Simulation summary

PET-MAD-S 1.6 (machine-learned potential) predicts that phosphorus-site selenium (site 2 of 2) in Ti2P in P31m (1 in 9) has a substitutional energy of 0.7 eV.
PBE+rVV10L predicts that GeSi2 in Imm2 has a calculated energy band gap of 0.5 eV.
PBEsol gives CdAu3P6 in C2 a density of states within about 0.4 eV of the Fermi energy of 0.277 states/eV per atom.
PBE predicts that LuNi2B2C in I4/mmm (remark: doubtful: it includes the strain energy of another functional's geometry) has an E_form of -0.5 eV per atom.
PBE+D3(BJ) gives a 2D sheet of As4P3I3 in Cm (2 layers) an average nearest-neighbour interatomic distance of 2.557 Å, a thickness d from the bottommost to the topmost atom of 13.76 Å and an average spacing between neighboring layers of 7.723 Å.
PBE predicts that a (010)-oriented surface of ordered Hf0.5Zr0.5O2 in Pmmn (7.2 Å film) has an electron affinity (EA) of 2.3 eV.
r2SCAN gives a 2D sheet of ordered Al0.25Ga0.75Te an alloy formation energy referenced to the corresponding AlTe and GaTe sheets of -9.020 meV atom⁻¹.
MACE-MPA-0 (machine-learned potential) predicts that selenium-site bromine in Mg4SSeTe2 in Pm (1 in 4) has a substitutional energy of 0.3 eV.